First-principles data

RaBe2Si2O7 [Pmn21] / r2SCAN / r2SCAN band gap before spin-orbit correction: 6.30 eV